Simulation summary

r2SCAN+rVV10 run on a-B71N29 (2.458 g/cm3) (remark: a learned potential made the glass) finished: hydrostatic pressure = 1.3 GPa